First-principles data

tetragonal TlMn2AgTe4 [No. 121] was studied in hybrid DFT (HSE06), where its calculated lowest direct bandgap equals 1.388 eV and its highest spin magnetic moment among all atomic sites equals 4.601 μB. Within DD-RSH-CAM, monoclinic Al2Sc2InYN6 [No. 8] (+1.5% [001]/[010] shear strain) is found to have a calculated lowest direct bandgap of 2.908 eV. Within DFT (r2SCAN), tetragonal germanium(IV) selenide (GeSe2) [No. 122] is found to have a calculated lowest direct bandgap of 2.237 eV. In the lab, GeSe2 (P21/c) shows a band gap of 2.5 eV (crystalline). AlInN2 [P-4m2] was studied in hybrid DFT (HSE06), where its calculated lowest direct bandgap equals 2.254 eV. In experiments on Al0.5In0.5N (alloy, wurtzite, P63mc), the optical gap is 2.56 eV (film, sputtered on sapphire, degenerate n-type 10^20-10^21 cm-3, Burstein-Moss shifted).